- alpha-gallium nitride, point defect Ir<sub>Ga</sub>, charge +1, spin 1/2, about Cs symmetry, nucleus: Ga with 4 N at 1.94 to 1.98 Å, 3.26 Å from the atom with the most spin, mean of 2 alike: PBEsol on HSE06 geometries (remark: the isotropic part lacks core polarization) A<sub>iso</sub>(⁶⁹Ga) 46.4 MHz, Ga-69 dipolar hyperfine constant A<sub>dip</sub> (A∥ = A<sub>iso</sub> + 2A_dip) 3.08 MHz
- beta-gallium oxide (#12), point defect Hg<sub>Ga</sub>, charge +1, spin 1, on the Ga site with 6 O at a mean 2.00 Å, about Cs symmetry, nucleus: Ga with 6 O at 1.91 to 2.13 Å, 3.19 Å from the atom with the most spin, mean of 2 alike: DD-PBE0 on HSE06 geometries (remark: the isotropic part lacks core polarization) A<sub>iso</sub>(⁶⁹Ga) -18.1 MHz, Ga-69 dipolar hyperfine constant A<sub>dip</sub> (A∥ = A<sub>iso</sub> + 2A_dip) -0.09 MHz